Task: estimate the RPBE result for cubic nickel disilicide (NiSi2) (space group Fm-3m, cubic) (C1 (fluorite) structure, fully relaxed tensile deformation in the [111] direction) (remark: not checked against measurements; in r2SCAN an instability sets in before the peak).
Answer: critical engineering strain εc at peak tensile stress 28.6 %

Task: estimate the DD-PBE0 on HSE06 geometries result for the N-N pair (N_{O}–N_{O}) in ordered Hf0.5Zr0.5O2 (space group Pc, monoclinic) (polar orthorhombic phase, Hf and Zr in alternate (001) planes, charge +1, spin 1/2, on the O site with 1 Hf and 2 Zr at a mean 2.11 Å and the O site with 1 Hf and 2 Zr at a mean 2.11 Å, about C1 symmetry, nucleus: Hf with 6 O at 2.05 to 2.23 Å and 2 N at 2.16 to 2.90 Å, 2.16 Å from the atom with the most spin) (remark: the isotropic part lacks core polarization).
Answer: isotropic hyperfine coupling constant of ¹⁷⁷Hf -4.99 MHz and dipolar ¹⁷⁷Hf hyperfine coupling constant T (A∥ = a_iso + 2T) 0.74 MHz

Q: What does PBEsol with a finer k-mesh on r2SCAN+rVV10 geometries give for a wurtzite-phase Al0.67Sc0.33N (0001) layer between two grounded Ti-terminated TiN (111) contacts (8 cation planes thick, ordered alloy with zigzag chains of the rarer cation, rock-salt TiN strained to fit the film, single domain, with In in place of all the outermost cations at its top interface) (remark: not checked against measurements; the electrode is strained by up to 5.6%; an interface reacted)?
A: The ΔE (Pup state minus P_down state) is -2.09 J/m².

Task: estimate the HSE06 on r2SCAN geometries result for an O atom (bonded to 3 In; to 4 In without the defect; 3.41 Å from the defect) at interstitial H (charge -1; as H on metal; nearest metals In at 1.7 Å, In at 2.5 Å, In at 3.1 Å, In at 3.3 Å and In at 3.4 Å) in amorphous InZnO_x (In/Zn = 5/1) (remark: such values missed their lab check; a learned potential made the glass; usually not the lowest form at this charge; includes a lasting rearrangement of the glass).
Answer: nuclear quadrupole coupling constant C_Q of ¹⁷O 4.03 MHz

Q: What does LC-ωPBE-D3(BJ)/SMD//B3LYP-D4 give for the aqueous cleavage of the Si-O bond of Si(OH)-O at a corner of the cube Si8O12, whose other corners bear H (a cluster model of SiO2) by water (helped by H3PO4) (associative pathway, 3 additional explicit waters, etchant concentration 1 mol/L) (remark: this method missed its lab check; the change with temperature is unreliable)?
A: The base-10 logarithm of the per-bond Eyring rate in s⁻¹ at 80 °C and an etchant concentration of 1 mol L⁻¹ is -2.4 and the base-10 logarithm of the per-bond Eyring rate in s⁻¹ at 160 °C and an etchant concentration of 1 mol L⁻¹ is -1.7.

Q: What does TASK give for a Si dangling bond (backed by two C and one O) near the interface of SiO2 on 3C-SiC(001) (0.8 Å into the 3C-SiC from interface 2) (remark: one site in one model; shallow levels aren't counted)?
A: The stable charge with the Fermi level at the VBM of 3C-SiC is 1 e and the stable charge with the Fermi level at the CBM of 3C-SiC is 0.00 e.

Task: estimate the ωB97M-V//ωB97X-D3(BJ) result for the gas-phase addition WOF4 + SiH3N(CH3)2 → W(N(CH3)2)(SiH3O)F4.
Answer: quantum tunnelling correction factor at 100 °C from the Eckart model for the highest transition state 1, quantum tunnelling correction factor at 200 °C from the Eckart model for the highest transition state 1, quantum tunnelling correction factor at 300 °C from the Eckart model for the highest transition state 1 and quantum tunnelling correction factor at 400 °C from the Eckart model for the highest transition state 1

Task: estimate the B3LYP-D4/C-PCM result for the third transition state in the aqueous cleavage of the Si-Si bond of SiH(OH)-Si on an edge of a ten-atom cage cut from silicon and capped with H, as on a (100) face (a cluster model of silicon) by F⁻ with NH4⁺ (3 further explicit waters, etchant at 1 mol/L, its parts already together, associative path; at this point: H transfer).
Answer: Si–Si_LG distance (LG: leaving group) 4.155 Å and magnitude of the imaginary vibrational frequency 960 cm-1

Q: What does r²SCAN give for wurtzite BeO with Mg on 25% of the cation sites (stress-free, one quasi-random Be36Mg12O48 cell, uniform polarization reversal through the layered hexagonal structure) (remark: not checked against measurements)?
A: The energy barrier for polarization reversal is 228.8 meV per formula unit and the end-point energy difference of the switching path (final minus initial) at fixed dopant arrangement is 7.2 meV per formula unit.

Q: What does HSE06 on r2SCAN geometries give for a Zn atom (bonded to 4 O; to 5 O without the defect; 3.85 Å from the defect) at an O vacancy (charge 0; the missing O was bonded to 1 Ga and 3 Zn; nearest metals Zn at 1.4 Å, Ga at 1.6 Å, Zn at 2.4 Å, Zn at 2.6 Å and Zn at 3.3 Å) in amorphous In-Ga-Zn oxide (In:Ga:Zn = 1:3:6) (remark: such values missed their lab check; a learned potential made the glass; includes a lasting rearrangement of the glass)?
A: The ⁶⁷Zn quadrupole coupling C_Q (eQV_zz/h) is 11.6 MHz.

Task: estimate the r2SCAN on r2SCAN+rVV10 geometries result for a C atom (bonded to 2 C and F) of intact adsorbed hexafluorobutadiene on bare AlN(10-10) (coverage 1.08 per nm²) (remark: at best metastable, as a reacted form is lower; less sure, as electrons probably drifted into a level that the hole pulls down).
Answer: q_Bader(C) with the core hole (hole charge included) -0.66 e and number of electrons gained by the adsorbate on core-hole formation from Bader analysis, which overestimates the charge transfer 0.30

Q: What does r2SCAN+rVV10//rev-vdW-DF2 give for decomposition of SiH2I2* to SiH2I* + I* on Ru/Si-terminated RuSi(110) in the CsCl structure type, preloaded with 5.1 I/nm² (A = 0.97 nm²) (remark: not checked against measurements)?
A: The reaction energy E_rxn, non-interacting separate adsorbates is -0.35 eV.